* MgPd2Zn2 intermetallic (space group P4/mbm): r2SCAN absolute value of the nuclear quadrupole coupling constant of palladium 117 MHz, highest ν_NQR(Pd) 35.0 MHz, main component V_zz of the EFG tensor at Zn -3.50 ×10²¹ V/m², electric field gradient asymmetry η at the zinc nucleus 0.42, absolute value of the nuclear quadrupole coupling constant of zinc 10.3 MHz, highest ν_NQR(Zn) 2.99 MHz
* manganese gallium fluoride (MnGaF5) (space group C2/c): r²SCAN+U shifted to the HSE06 gap zero-frequency electronic refractive index 1.46, ion-clamped dielectric constant 2.14, refractive index n (λ = 589 nm) 1.47, optical anisotropy Δn in the long-wavelength limit 0.013, birefringence at 589 nm 0.015, reciprocal dispersive power 78
* strontium manganese hafnium nitride (SrMnHfN3) (space group P21/m): r2SCAN ΔE_hull 100 meV per atom, cohesive energy (E_coh) 5.47 eV atom⁻¹, ρ_calc 6.59 g/cm³, formation energy with SOC -1.177 eV atom⁻¹
* LaYMg2Ni8 (space group R3m): r2SCAN DOS at E_F 0.58 per eV per atom
* Nb14WAu (space group Cmmm): r2SCAN product of resistivity and electron mean free path along the least favourable axis 11.3 ×10⁻¹⁶ Ω m²
* barium copper sulfide (Ba2Cu2S3) (space group C2/m): r²SCAN + spin-orbit coupling valence-band spin splitting 0.00 meV, valence-band spin-splitting constant 0.00 eV Å, SOC-induced conduction-band spin splitting 0.00 meV, spin-splitting parameter α of the conduction band 0.00 eV Å
* Y5In2Bi (space group I4/mcm): r2SCAN relative change in magnetic moment per unit volumetric strain, (dM/M)/(dV/V) 0.05, incompressibility K 57.0 GPa
* samarium nickel germanide (SmNi2Ge2) (space group I4/mmm): r2SCAN imaginary part of the interband dielectric function at 0.5 eV 57, imaginary part of the interband dielectric function at 0.75 eV 30, imaginary part of the interband dielectric function at 1 eV 16, imaginary part of the interband dielectric function at 1.25 eV 12, imaginary part of the interband dielectric function at 1.5 eV 11, imaginary part of the interband dielectric function at 2 eV 8.7
* sodium vanadium oxide (Na5VO5) (space group Pbcm): r2SCAN electron density-of-states effective mass 16 m_0, conduction-band effective DOS at 300 K 1.5e+21 per cm³, E_CB2 − E_CB1 0.00 eV, effective mass of holes 43 m_0, density of states effective mass of holes 22 m_0, effective density of states in the valence band at 300 K 2.5e+21 per cm³
* thorium rhenium bromide (ThReBr) (space group P-3m1): r²SCAN+rVV10 orbital-resolved DOS at E_F for Th 6d (eV⁻¹ per Th atom) 0.61, orbital-resolved DOS at E_F for Th 5f (eV⁻¹ per Th atom) 0.19, orbital-resolved DOS at E_F for Re 5d (eV⁻¹ per Re atom) 0.47, orbital-resolved DOS at E_F for Br 4p (eV⁻¹ per Br atom) 0.045
* hafnium vanadium selenide (Hf3VSe8) (space group R-3m): r²SCAN+rVV10 DOS at E_F 0.26 per eV per atom
* yttrium palladium germanide (YPd3Ge2) (space group P63/mmc): r2SCAN average Y Bader charge 1.78 e, average Pd Bader charge -0.51 e, average Ge Bader charge -0.13 e